Simulation summary

Compound; Space group; Method; Density of states within about 0.2 eV of the Fermi level [states/eV per atom]; Spin polarisation near the Fermi level [%]; Shear modulus (Hill average) [GPa]; Young's modulus (Hill average) [GPa]; Elastic constant C11 [GPa]; Elastic constant C12 [GPa]
V3Mn2Fe; P4/mmm; GGA-PBEsol; 0.814; 36.60; 111.7; 293.0; 450.4; 164.7